Computed values

According to r²SCAN+rVV10, monoclinic Ba₂Al [C2/m] has an average volume per atom of 47.0 A^3/atom.

At the HSE06 level, the Al self-interstitial (Alᵢ) in Rh2O3(II)-type Al₂O₃ (remark: further charges may be stable) shows a triple donor level (3+/2+) above E_v of 4.75 eV, a triple donor level (3+/2+) below E_c of 2.74 eV, a double donor level (2+/+) above E_v of 5.45 eV, a double donor level (2+/+) below E_c of 2.04 eV, a donor level (+/0) above E_v of 7.45 eV and a donor level (+/0) below E_c of 0.04 eV.